Calculated properties

Q: What does DFT (r2SCAN) give for Fe₃GaAs₂ [R3̄m, #166]?
A: The spin-spiral stabilization energy relative to the most stable collinear configuration is 0.0 meV per magnetic atom, the spin-spiral twist rate q is 0 ° per nm, the angular deviation δθ from collinearity for the nearest twisted spin pair in the magnetic spiral is 0.00 degrees and the portion of the energy cost of twisting the magnetic order offset by frustrated couplings is 30 %.

Task: estimate the r2SCAN+rVV10 result for AlC3N5 [P21/c].
Answer: crystallographic density D_x 2.61 g/cc, energy relative to the most stable decomposition products 80 meV atom⁻¹ and crystal binding energy relative to isolated atoms 5.96 eV/atom

Q: What does DFT (r2SCAN) give for Ba₄MnFeTa₂O₁₂ [P4₂/mmc, #131]?
A: The maximal altermagnetic spin-splitting energy is 0.65 eV, the avg. altermagnetic splitting ΔE_avg is 0.220 eV and the altermagnetic (AM) stabilisation energy ΔE = min(E_non-AM) − min(E_AM) is 4.1 meV per magnetic atom.

Task: estimate the DFT (r2SCAN) result for Hf3NbFe2 [Fd-3m].
Answer: largest site-resolved magnetic moment 2.34 Bohr magnetons, saturation magnetisation μ_0M_s 0.00 T, unsigned degree of spin polarisation at E_F 0.00 % and energy by which FM order is favored over the best competing order -43.6 meV per magnetic atom